Calculated properties

At the ωB97X-D3(BJ) level, the reactant complex of the gas-phase abstraction IrH(PF3)4 + Cl → Ir(PF3)4 + HCl (doublet) shows an α minus β electron population on the first reactant's atoms of 0.65.